DFT results

| Formula | Case | Method | Remark | Initial-state chemical shift of the Zn 1s binding energy from its mean in the defect-free film [eV] | Change in the atom's initial-state Zn 1s binding energy on introducing the defect [eV] |
|---|---|---|---|---|---|
| amorphous InGaZnO_x (In/Ga/Zn molar ratio 2/1/3) | Zn atom (bonded to 4 O; 3.65 Å from the defect) at an O vacancy holding one H (charge +1; as H on metal; the missing O was bonded to 2 In, 1 Ga and 1 Zn; nearest metals In at 2.1 Å, In at 2.3 Å, Ga at 2.3 Å, Zn at 3.0 Å and Zn at 3.4 Å) | r2SCAN | not checked against measurements; a learned potential made the glass; without the cell's charged background, about 0.2 eV higher per unit of positive charge; with the core hole its sign may differ | 0.33 | 0.10 |
| amorphous InGaZnO4 | Zn atom (bonded to 4 O; 3.48 Å from the defect) at interstitial H (charge -1; as H on metal; nearest metals Ga at 1.8 Å, In at 2.0 Å, Ga at 2.9 Å, In at 2.9 Å and In at 3.0 Å) | r2SCAN | not checked against measurements; a learned potential made the glass; usually not the lowest form at this charge; without the cell's charged background, about 0.2 eV higher per unit of positive charge; with the core hole its sign may differ | 0.10 | -0.05 |
| amorphous In-Ga-Zn oxide (In:Ga:Zn = 5:1:6) | Zn atom (bonded to 4 O; 3.28 Å from the defect) at interstitial H (charge -1; as H on metal; nearest metals In at 1.9 Å, Zn at 1.9 Å, Zn at 2.4 Å, In at 2.5 Å and Ga at 3.2 Å) | r2SCAN | not checked against measurements; a learned potential made the glass; usually not the lowest form at this charge; without the cell's charged background, about 0.2 eV higher per unit of positive charge; with the core hole its sign may differ | -0.29 | -0.11 |
| amorphous InGaZnO_x (In/Ga/Zn molar ratio 2/1/1) | Zn atom (bonded to 3 O; to 4 O without the defect; 3.80 Å from the defect) at an O vacancy holding two H (charge +2; as one H on metal and a hydroxyl; the missing O was bonded to 2 In and 2 Zn; nearest metals Zn at 1.9 Å, In at 2.2 Å, In at 2.2 Å, Zn at 2.6 Å and Zn at 3.5 Å) | r2SCAN | not checked against measurements; a learned potential made the glass; without the cell's charged background, about 0.2 eV higher per unit of positive charge; with the core hole its sign may differ | 0.88 | 0.70 |
| amorphous InGaZnO_x (In/Ga/Zn molar ratio 1/1/4) | Zn atom (with a share of the trapped electrons; neighbours O at 1.92 and 1.97 Å; nearest metal Zn at 2.39 Å; 1.49 Å from the defect) at an O vacancy (charge 0; the missing O was bonded to 4 Zn; nearest metals Zn at 1.5 Å, Zn at 1.8 Å, Zn at 1.9 Å, Zn at 2.8 Å and Zn at 3.3 Å) | r2SCAN | not checked against measurements; a learned potential made the glass; with the core hole its sign may differ | 1.39 | 1.29 |
| In-Zn-O in the amorphous phase (In:Zn at. ratio 1:1) | Zn atom (neighbours O at 1.90, 1.93, 1.94 and 2.05 Å; nearest metal Zn at 2.81 Å; 3.14 Å from the defect) at interstitial H (charge +1; as a hydroxyl; nearest metals Zn at 2.3 Å, Zn at 2.5 Å, In at 2.7 Å, Zn at 2.7 Å and In at 2.9 Å) | r2SCAN | not checked against measurements; a learned potential made the glass; includes a lasting rearrangement of the glass; without the cell's charged background, about 0.2 eV higher per unit of positive charge; with the core hole its sign may differ | 0.20 | -0.23 |
| In-Zn-O in the amorphous phase (In:Zn at. ratio 1:3) | Zn atom (bonded to 4 O; 2.96 Å from the defect) at interstitial H (charge -1; as H on metal; nearest metals Zn at 1.8 Å, Zn at 1.9 Å, In at 2.1 Å, Zn at 2.9 Å and Zn at 3.0 Å) | r2SCAN | not checked against measurements; a learned potential made the glass; usually not the lowest form at this charge; without the cell's charged background, about 0.2 eV higher per unit of positive charge; with the core hole its sign may differ | 0.42 | 0.14 |
| amorphous InGaZnO_x (In/Ga/Zn molar ratio 1/1/2) | Zn atom (bonded to 5 O; 3.48 Å from the defect) at an O vacancy (charge +2; the missing O was bonded to 2 In and 2 Zn; nearest metals Zn at 1.7 Å, In at 2.6 Å, Ga at 3.0 Å, Zn at 3.1 Å and Zn at 3.2 Å) | r2SCAN | not checked against measurements; a learned potential made the glass; includes a lasting rearrangement of the glass; without the cell's charged background, about 0.2 eV higher per unit of positive charge; with the core hole its sign may differ | 0.62 | 0.28 |
| Ga-Zn-O in the amorphous phase (Ga:Zn at. ratio 1:5) | Zn atom (bonded to 3 O and 1 H; to 4 O without the defect; 1.83 Å from the defect) at an O vacancy holding one H (charge +1; as H on metal; the missing O was bonded to 4 Zn; nearest metals Zn at 1.8 Å, Zn at 1.9 Å, Zn at 1.9 Å, Zn at 2.7 Å and Ga at 3.8 Å) | r2SCAN | not checked against measurements; a learned potential made the glass; without the cell's charged background, about 0.2 eV higher per unit of positive charge; with the core hole its sign may differ | 1.23 | 0.96 |
| In-Zn-O in the amorphous phase (In:Zn at. ratio 1:5) | Zn atom (bonded to 4 O; 2.42 Å from the defect) at interstitial H (charge -1; as H on metal; nearest metals Zn at 1.6 Å, Zn at 1.9 Å, Zn at 2.4 Å, Zn at 2.4 Å and Zn at 2.9 Å) | r2SCAN | not checked against measurements; a learned potential made the glass; usually not the lowest form at this charge; without the cell's charged background, about 0.2 eV higher per unit of positive charge; with the core hole its sign may differ | -0.25 | 0.05 |
| amorphous InGaZnO_x (In/Ga/Zn molar ratio 1/3/2) | Zn atom (bonded to 4 O; 3.06 Å from the defect) at interstitial H (charge +1; as a hydroxyl; nearest metals Zn at 2.4 Å, Ga at 2.4 Å, In at 2.7 Å, Zn at 3.1 Å and In at 3.1 Å) | r2SCAN | not checked against measurements; a learned potential made the glass; without the cell's charged background, about 0.2 eV higher per unit of positive charge; with the core hole its sign may differ | -0.42 | 0.26 |
| amorphous InGaZnO_x (In/Ga/Zn molar ratio 3/1/2) | Zn atom (bonded to 3 O; to 4 O without the defect; 1.58 Å from the defect) at an O vacancy (charge 0; the missing O was bonded to 3 In and 1 Zn; nearest metals Zn at 1.6 Å, In at 1.9 Å, In at 2.5 Å, In at 2.9 Å and In at 3.1 Å) | r2SCAN | not checked against measurements; a learned potential made the glass; it may ionize in a larger cell; with the core hole its sign may differ | 0.85 | 0.58 |
| Ga-Zn-O in the amorphous phase (Ga:Zn at. ratio 2:1) | Zn atom (bonded to 5 O; 3.75 Å from the defect) at an O vacancy (charge 0; the missing O was bonded to 3 Ga; nearest metals Ga at 1.6 Å, Ga at 1.7 Å, Ga at 2.4 Å, Ga at 2.8 Å and Zn at 3.1 Å) | r2SCAN | not checked against measurements; a learned potential made the glass; includes a lasting rearrangement of the glass; with the core hole its sign may differ | -0.20 | -0.02 |
| amorphous In-Zn oxide (In:Zn = 2:1) | Zn atom (bonded to 4 O; 3.13 Å from the defect) at interstitial H (charge +1; as a hydroxyl; nearest metals Zn at 2.4 Å, Zn at 2.5 Å, In at 2.6 Å, In at 2.7 Å and In at 2.9 Å) | r2SCAN | not checked against measurements; a learned potential made the glass; without the cell's charged background, about 0.2 eV higher per unit of positive charge; with the core hole its sign may differ | -0.03 | 0.03 |
| Ga-Zn-O in the amorphous phase (Ga:Zn at. ratio 1:1) | Zn atom (bonded to 4 O; 3.86 Å from the defect) at an O vacancy (charge +2; the missing O was bonded to 2 Ga and 1 Zn; nearest metals Zn at 2.7 Å, Ga at 2.7 Å, Ga at 3.1 Å, Zn at 3.7 Å and Ga at 3.8 Å) | r2SCAN | not checked against measurements; a learned potential made the glass; without the cell's charged background, about 0.2 eV higher per unit of positive charge; with the core hole its sign may differ | 0.15 | 0.08 |
| amorphous InGaZnO_x (In/Ga/Zn molar ratio 1/3/6) | Zn atom (bonded to 4 O; 1.97 Å from the defect) at an O vacancy (charge +2; the missing O was bonded to 2 Ga and 1 Zn; nearest metals Ga at 1.8 Å, Zn at 2.0 Å, Ga at 2.7 Å, Zn at 3.0 Å and Zn at 3.5 Å) | r2SCAN | not checked against measurements; a learned potential made the glass; includes a lasting rearrangement of the glass; without the cell's charged background, about 0.2 eV higher per unit of positive charge; with the core hole its sign may differ | 0.31 | 0.29 |
| amorphous InGaZnO_x (In/Ga/Zn molar ratio 4/1/1) | Zn atom (bonded to 4 O; 2.36 Å from the defect) at an O vacancy (charge 0; the missing O was bonded to 1 In, 1 Ga and 2 Zn; nearest metals Ga at 1.6 Å, In at 1.7 Å, Zn at 2.4 Å, Zn at 2.5 Å and Zn at 3.5 Å) | r2SCAN | not checked against measurements; a learned potential made the glass; with the core hole its sign may differ | 0.49 | 0.07 |
| amorphous InGaZnO_x (In/Ga/Zn molar ratio 4/2/3) | Zn atom (bonded to 4 O; to 5 O without the defect; 3.96 Å from the defect) at interstitial H (charge -1; as a hydroxyl; nearest metals In at 2.3 Å, Zn at 2.5 Å, In at 2.6 Å, Zn at 2.8 Å and In at 2.9 Å) | r2SCAN | not checked against measurements; a learned potential made the glass; metals trap two of the electrons, and in HSE06 such forms are almost never as stable as charge +1; includes a lasting rearrangement of the glass; without the cell's charged background, about 0.2 eV higher per unit of positive charge; with the core hole its sign may differ | 0.04 | 0.17 |
| amorphous In-Ga-Zn oxide (In:Ga:Zn = 3:1:1) | Zn atom (bonded to 3 O and 1 H; to 4 O without the defect; 2.05 Å from the defect) at an O vacancy holding two H (charge +2; as one H on metal and a hydroxyl; the missing O was bonded to 2 In and 2 Zn; nearest metals In at 2.0 Å, Zn at 2.2 Å, In at 2.4 Å, Zn at 2.7 Å and Zn at 3.1 Å) | r2SCAN | not checked against measurements; a learned potential made the glass; without the cell's charged background, about 0.2 eV higher per unit of positive charge; with the core hole its sign may differ | 0.59 | 0.74 |
| amorphous InGaZnO_x (In/Ga/Zn molar ratio 1/2/1) | Zn atom (bonded to 4 O; 2.88 Å from the defect) at interstitial H (charge -1; as a hydroxyl; nearest metals Zn at 2.3 Å, Ga at 2.4 Å, Zn at 2.9 Å, In at 2.9 Å and Ga at 3.0 Å) | r2SCAN | not checked against measurements; a learned potential made the glass; metals trap two of the electrons, and in HSE06 such forms are almost never as stable as charge +1; includes a lasting rearrangement of the glass; without the cell's charged background, about 0.2 eV higher per unit of positive charge; with the core hole its sign may differ | 0.02 | -0.06 |
| amorphous In-Ga-Zn oxide (In:Ga:Zn = 10:1:1) | Zn atom (bonded to 4 O; 3.15 Å from the defect) at an O vacancy (charge +2; the missing O was bonded to 3 In and 1 Zn; nearest metals Zn at 2.3 Å, In at 2.3 Å, In at 2.4 Å, In at 2.7 Å and Zn at 3.1 Å) | r2SCAN | not checked against measurements; a learned potential made the glass; without the cell's charged background, about 0.2 eV higher per unit of positive charge; with the core hole its sign may differ | 0.44 | 0.16 |
| amorphous In-Ga-Zn oxide (In:Ga:Zn = 5:1:3) | Zn atom (bonded to 4 O; 3.95 Å from the defect) at an O vacancy holding two H (charge +2; as one H on metal and a hydroxyl; the missing O was bonded to 3 In and 1 Ga; nearest metals Ga at 1.8 Å, In at 2.3 Å, In at 2.3 Å, In at 2.3 Å and In at 3.5 Å) | r2SCAN | not checked against measurements; a learned potential made the glass; without the cell's charged background, about 0.2 eV higher per unit of positive charge; with the core hole its sign may differ | 0.19 | 0.01 |